Computed values

formula, symmetry, method, Re(ε) at 633 nm, imaginary part of the dielectric function at 633 nm
Hg2NbF6, No. 162, r2SCAN+rVV10, 2.2, 0.13